Computed values

DFT (r2SCAN) run on Ag₂MgSiSeS₃ (Cm) finished: calculated density = 4.09 g cm⁻³, energy above the lowest-energy combination of other phases = 56 meV atom⁻¹, cohesive energy (E_coh) = 3.66 eV atom⁻¹
r²SCAN+D4 run on As₂Te₂S (R3̄m) finished: calculated density = 5.63 g cm⁻³, energy above the lowest-energy combination of other phases = 35 meV atom⁻¹
DFT (r2SCAN) run on MgHf₃N₄ (Pm3̄m) finished: calculated density = 11.36 g cm⁻³, energy above the lowest-energy combination of other phases = -15 meV atom⁻¹, cohesive energy (E_coh) = 6.87 eV atom⁻¹, DOS at the Fermi level = 0.14 per eV per atom
r²SCAN+D4 run on tetradymite-type Sb2Te2Se (R-3m) finished: calculated density = 6.13 g cm⁻³, energy above the lowest-energy combination of other phases = -12 meV atom⁻¹
DFT (r2SCAN) run on HfMn₆GaGe₅ (P6mm) finished: calculated density = 8.51 g cm⁻³, energy above the lowest-energy combination of other phases = 30 meV atom⁻¹, cohesive energy (E_coh) = 3.94 eV atom⁻¹, DOS at the Fermi level = 0.31 per eV per atom
DFT (r2SCAN) run on HfNi₄P₂ (P4₂/mnm) finished: calculated density = 9.46 g cm⁻³, energy above the lowest-energy combination of other phases = -19 meV atom⁻¹, cohesive energy (E_coh) = 5.34 eV atom⁻¹, DOS at the Fermi level = 0.77 per eV per atom
DFT (r2SCAN) run on Ba5ScO6 (C2/m) finished: calculated density = 6.10 g cm⁻³, energy above the lowest-energy combination of other phases = 100 meV atom⁻¹, cohesive energy (E_coh) = 5.41 eV atom⁻¹, DOS at the Fermi level = 0.15 per eV per atom
r²SCAN+rVV10 run on nevskite (bismuth monoselenide) (P3̄m1) finished: calculated density = 7.96 g cm⁻³, energy above the lowest-energy combination of other phases = 5 meV atom⁻¹, cohesive energy (E_coh) = 2.98 eV atom⁻¹, DOS at the Fermi level = 0.06 per eV per atom; vs experiment: density = 8.31 g/cm³ (nevskite, from X-ray cell)
r²SCAN+U run on MnGa₇Mo₈O₃₂ (Fmm2) finished: calculated density = 5.93 g cm⁻³, energy above the lowest-energy combination of other phases = 32 meV atom⁻¹
DFT (r2SCAN) run on Mo₁₆Ni₃₁Os (Fmm2) finished: calculated density = 10.12 g cm⁻³, energy above the lowest-energy combination of other phases = 14 meV atom⁻¹, cohesive energy (E_coh) = 5.08 eV atom⁻¹, DOS at the Fermi level = 0.68 per eV per atom
r²SCAN+rVV10 run on barium copper sulfur fluoride (P4/nmm) finished: calculated density = 5.60 g cm⁻³, energy above the lowest-energy combination of other phases = -16 meV atom⁻¹, cohesive energy (E_coh) = 4.88 eV atom⁻¹
DFT (r2SCAN) run on Pt5CdAs (P4/mmm) finished: calculated density = 16.86 g cm⁻³, energy above the lowest-energy combination of other phases = -24 meV atom⁻¹, cohesive energy (E_coh) = 4.92 eV atom⁻¹, DOS at the Fermi level = 0.41 per eV per atom
DFT (r2SCAN) run on inverse spinel magnesium aluminum oxide (P4₁22) finished: calculated density = 3.65 g cm⁻³, energy above the lowest-energy combination of other phases = 19 meV atom⁻¹, cohesive energy (E_coh) = 6.13 eV atom⁻¹; vs experiment: MgAl2O4 (Fd-3m): density = 3.58 g/cm³ (293 K), cohesive energy = 6.101 eV per atom
DFT (r2SCAN) run on Cu₂InAlSe₂S₂ (P1) finished: calculated density = 4.78 g cm⁻³, energy above the lowest-energy combination of other phases = 42 meV atom⁻¹, cohesive energy (E_coh) = 3.82 eV atom⁻¹
DFT (r2SCAN) run on platinum monogermanide (P6₃/mmc) finished: calculated density = 12.98 g cm⁻³, energy above the lowest-energy combination of other phases = 33 meV atom⁻¹, cohesive energy (E_coh) = 5.22 eV atom⁻¹, DOS at the Fermi level = 0.41 per eV per atom
DFT (r2SCAN) run on Y3Sc2Sb3 (P63/mcm) finished: calculated density = 5.85 g cm⁻³, energy above the lowest-energy combination of other phases = 41 meV atom⁻¹, cohesive energy (E_coh) = 4.57 eV atom⁻¹, DOS at the Fermi level = 0.59 per eV per atom
r²SCAN+rVV10 run on Ti₂ReOs (Fm3̄m) finished: calculated density = 13.38 g cm⁻³, energy above the lowest-energy combination of other phases = 21 meV atom⁻¹, cohesive energy (E_coh) = 7.22 eV atom⁻¹, DOS at the Fermi level = 0.67 per eV per atom
DFT (PBEsol) run on BaRh₂Sn₂ (I4/mmm) finished: calculated density = 8.25 g cm⁻³, energy above the lowest-energy combination of other phases = -1 meV atom⁻¹, DOS at the Fermi level = 0.41 per eV per atom
r²SCANh run on Cu18Sc17VO36 (P-3m1) finished: calculated density = 4.64 g cm⁻³, energy above the lowest-energy combination of other phases = 8 meV atom⁻¹
DFT (r2SCAN) run on Ca4Ag3Zn (Pmm2) finished: calculated density = 4.28 g cm⁻³, energy above the lowest-energy combination of other phases = 6 meV atom⁻¹, cohesive energy (E_coh) = 2.59 eV atom⁻¹, DOS at the Fermi level = 0.55 per eV per atom
DFT (r2SCAN) run on Ta₄MoC₄ (I4/m) finished: calculated density = 13.46 g cm⁻³, energy above the lowest-energy combination of other phases = -11 meV atom⁻¹, cohesive energy (E_coh) = 8.13 eV atom⁻¹, DOS at the Fermi level = 0.24 per eV per atom
r²SCAN+rVV10 run on Sc₃BO₆ (Pnma) finished: calculated density = 3.73 g cm⁻³, energy above the lowest-energy combination of other phases = 32 meV atom⁻¹, cohesive energy (E_coh) = 7.19 eV atom⁻¹
r²SCAN+rVV10 run on LuCuTe₂ (P3m1) finished: calculated density = 7.58 g cm⁻³, energy above the lowest-energy combination of other phases = 37 meV atom⁻¹, cohesive energy (E_coh) = 4.37 eV atom⁻¹
DFT (r2SCAN) run on In₁₈Mo₂ReO₃₆ (P3̄) finished: calculated density = 7.15 g cm⁻³, energy above the lowest-energy combination of other phases = 35 meV atom⁻¹, cohesive energy (E_coh) = 4.73 eV atom⁻¹
r²SCAN+rVV10 run on K₃Al₂As₃ (P2₁/m) finished: calculated density = 3.02 g cm⁻³, energy above the lowest-energy combination of other phases = -69 meV atom⁻¹, cohesive energy (E_coh) = 3.15 eV atom⁻¹
r²SCAN+rVV10 run on Y₃ZrN₄ (Cmmm) finished: calculated density = 6.25 g cm⁻³, energy above the lowest-energy combination of other phases = 6 meV atom⁻¹, cohesive energy (E_coh) = 6.82 eV atom⁻¹, DOS at the Fermi level = 0.15 per eV per atom
r²SCAN+rVV10 run on Ba₂CdCl₆ (P2₁/c) finished: calculated density = 3.92 g cm⁻³, energy above the lowest-energy combination of other phases = 12 meV atom⁻¹, cohesive energy (E_coh) = 4.00 eV atom⁻¹
r²SCAN+rVV10 run on AgIn₂SbTe₂ (I4̄m2) finished: calculated density = 5.84 g cm⁻³, energy above the lowest-energy combination of other phases = 17 meV atom⁻¹, cohesive energy (E_coh) = 2.99 eV atom⁻¹
DFT (r2SCAN) run on Fe₂Be₃B (P6₃/mmc) finished: calculated density = 5.10 g cm⁻³, energy above the lowest-energy combination of other phases = 16 meV atom⁻¹, cohesive energy (E_coh) = 4.72 eV atom⁻¹, DOS at the Fermi level = 0.25 per eV per atom
DFT (r2SCAN) run on Nd₃HoZr₄O₁₄ (R3̄m) finished: calculated density = 6.53 g cm⁻³, energy above the lowest-energy combination of other phases = 19 meV atom⁻¹
DFT (r2SCAN) run on KGeSb (P6₃mc) finished: calculated density = 4.02 g cm⁻³, energy above the lowest-energy combination of other phases = 49 meV atom⁻¹, cohesive energy (E_coh) = 2.76 eV atom⁻¹
r²SCAN+D4 run on Si2Te (Cmcm) finished: calculated density = 3.91 g cm⁻³, energy above the lowest-energy combination of other phases = 56 meV atom⁻¹, DOS at the Fermi level = 0.07 per eV per atom